| crystal | space group | functional | result | experimental value |
|---|---|---|---|---|
| PuCu2Ba2S5 | C2/m, #12 | r2SCAN shifted to the HSE06 gap | refractive index at long wavelengths 2.74; electronic permittivity 7.52; refractive index at 589 nm 2.68; birefringence at long wavelengths 0.422; birefringence at 589 nm 0.247; onset of direct absorption at 1 per μm 1.28 eV | - |
| β-B2O3 | Cmc2_1, #36 | r2SCAN shifted to the HSE06 gap | refractive index at long wavelengths 1.66; electronic permittivity 2.77; refractive index at 589 nm 1.67; birefringence at long wavelengths 0.019; birefringence at 589 nm 0.020; Abbe number 120 | B2O3 (amorphous): refractive index 1.485 (at 589 nm); B2O3 (hexagonal, P3121): size of the birefringence 0.033 |
| NdP5O14 | P21/c | r2SCAN shifted to the HSE06 gap | refractive index at long wavelengths 1.61; electronic permittivity 2.58; refractive index at 589 nm 1.62; birefringence at long wavelengths 0.022; birefringence at 589 nm 0.023; Abbe number 79 | refractive index 1.62 (single crystal) |
| C14H12O2 | P-1, #2 | r2SCAN+rVV10 shifted to the HSE06 gap | refractive index at long wavelengths 1.80; electronic permittivity 3.23; refractive index at 589 nm 1.85; birefringence at long wavelengths 0.316; birefringence at 589 nm 0.359; Abbe number 21 | - |
| CrRb2Cl5 | P4/mmm, #123 | r2SCAN+U+rVV10 shifted to the HSE06 gap | refractive index at long wavelengths 1.72; electronic permittivity 2.96; refractive index at 589 nm 1.76; birefringence at long wavelengths 0.007; birefringence at 589 nm 0.002; Abbe number 21 | - |
| Mo2Hg2O7 | P2/c, #13 | r2SCAN shifted to the HSE06 gap | refractive index at long wavelengths 2.38; electronic permittivity 5.65; refractive index at 589 nm 2.51; birefringence at long wavelengths 0.232; birefringence at 589 nm 0.305; Abbe number 13 | - |
| MnCsBr2Cl | P4/mmm, #123 | r2SCAN+U+rVV10 shifted to the HSE06 gap | refractive index at long wavelengths 1.86; electronic permittivity 3.46; refractive index at 589 nm 1.90; birefringence at long wavelengths 0.035; birefringence at 589 nm 0.042; Abbe number 30 | - |
| SrP6N12H4 | Fmm2, #42 | r2SCAN shifted to the HSE06 gap | refractive index at long wavelengths 1.88; electronic permittivity 3.53; refractive index at 589 nm 1.91; birefringence at long wavelengths 0.018; birefringence at 589 nm 0.021; Abbe number 50 | - |
| TiMnBi2O6 | R3, #146 | r2SCAN+U shifted to the HSE06 gap | refractive index at long wavelengths 2.40; electronic permittivity 5.76; refractive index at 589 nm 2.52; birefringence at long wavelengths 0.101; birefringence at 589 nm 0.129; Abbe number 15 | - |
| YSiO2N | Cmcm, #63 | r2SCAN shifted to the HSE06 gap | refractive index at long wavelengths 1.86; electronic permittivity 3.45; refractive index at 589 nm 1.88; birefringence at long wavelengths 0.086; birefringence at 589 nm 0.092; Abbe number 48 | - |
| MgS | P6_3/m, #176 | r2SCAN+rVV10 shifted to the HSE06 gap | refractive index at long wavelengths 1.82; electronic permittivity 3.33; refractive index at 589 nm 1.87; birefringence at long wavelengths 0.019; birefringence at 589 nm 0.021; Abbe number 26 | MgS (B1, Fm-3m): refractive index 2.271 (at 589 nm); MgS (rock-salt, Fm-3m): electronic permittivity 5.11 |
| VO2F | Cc, #9 | r2SCAN shifted to the HSE06 gap | refractive index at long wavelengths 2.23; electronic permittivity 4.98; refractive index at 589 nm 2.38; birefringence at long wavelengths 0.111; birefringence at 589 nm 0.226; Abbe number 9.5 | - |
| Cs2Tl3Cl5 | C2/m | r2SCAN+rVV10 shifted to the HSE06 gap | refractive index at long wavelengths 1.86; electronic permittivity 3.45; refractive index at 589 nm 1.91; birefringence at long wavelengths 0.056; birefringence at 589 nm 0.062; Abbe number 22 | - |
| V2PaBa3O9 | Cm, #8 | r2SCAN+U shifted to the HSE06 gap | refractive index at long wavelengths 2.33; electronic permittivity 5.43; refractive index at 589 nm 3.53; birefringence at long wavelengths 0.079; birefringence at 589 nm 1.088; onset of direct absorption at 1 per μm 2.10 eV | - |
| ordered Mg0.5Zn0.5O | P3m1, #156 | r2SCAN shifted to the HSE06 gap | refractive index at long wavelengths 1.77; electronic permittivity 3.14; refractive index at 589 nm 1.81; birefringence at long wavelengths 0.001; birefringence at 589 nm 0.003; Abbe number 26 | - |
| Fe2CoF8 | I-42m, #121 | r2SCAN+U shifted to the HSE06 gap | refractive index at long wavelengths 1.66; electronic permittivity 2.76; refractive index at 589 nm 1.70; birefringence at long wavelengths 0.025; birefringence at 589 nm 0.027; Abbe number 26 | - |